{"formula": "SbInP2", "sg": "Cm", "xc": "PET-OMat-S (machine-learned potential)", "K0 [GPa]": 30}